First-principles data

amorphous Ta2O5 with 4.7 OH per nm², reaction O-H* + Mo(NtBu)2(NMe2)2 → O-Mo(NtBu)(NHtBu)(NMe2)2* (Mo(NtBu)2(NMe2)2 = bis(tert-butylimido)bis(dimethylamido)molybdenum), 1.27 nm² cell; HSE06-D3(BJ)//r²SCAN+rVV10 (remark: r2SCAN+rVV10 missed its lab check on barriers; crowded by its periodic images; one patch of a glass that a learned potential made; the slab has a lower form); ETS relative to the separated reactants: -1.36 eV
bare Cu(111), reaction Ta(NMe2)5 → C10H29N5Ta* + H* (by C-H scission; Ta(NMe2)5 = pentakis(dimethylamido)tantalum) at a full inhibitor layer of butanethiol (bound by BuSH → C4H9S* + ½ H2; 6.1 per nm²), less one molecule per cell,, 1.48 nm² cell; r²SCAN+rVV10 (remark: not checked against measurements; a surface atom is drawn up, over an unknown barrier; from a constrained structure, not a true saddle); ETS relative to the separated reactants: 3.12 eV; Ea from the adsorbed state: 3.72 eV; shift of the transition-state energy by the inhibitor, inhibited less uninhibited surface, each at its best site: 3.77 eV
amorphous Al2O3 with 7.2 OH per nm², reaction [C2H2N3]H* + MoCl5 → [C2H2N3]MoCl4* + HCl at a full inhibitor layer of 1,2,4-triazole (bound by triazole + OH* → C2H2N3* + H2O; 2.7 per nm²), 1.11 nm² cell; HSE06-D3(BJ)//r²SCAN+rVV10 (remark: not checked against measurements; one patch of a glass that a learned potential made; the slab has a lower form); ETS relative to the separated reactants: 1.23 eV; Ea from the adsorbed state: 2.99 eV; E(separated products) − E(separated reactants): 0.85 eV
bare TiN(100), reaction Mo(NtBu)2(NMe2)2 → Mo(NtBu)2(NMe2)* + NMe2* (Mo(NtBu)2(NMe2)2 = bis(tert-butylimido)bis(dimethylamido)molybdenum) at a full inhibitor layer of acetic acid (bound by AcOH → C2H3O2* + ½ H2; 5.6 per nm²), less one molecule per cell,, 1.78 nm² cell; rev-vdW-DF2//r²SCAN+rVV10 (remark: not checked against measurements; a structure isn't fully relaxed; from a constrained structure, not a true saddle); ETS relative to the separated reactants: 1.23 eV; Ea from the adsorbed state: 2.17 eV; shift of the transition-state energy by the inhibitor, inhibited less uninhibited surface, each at its best site: 3.40 eV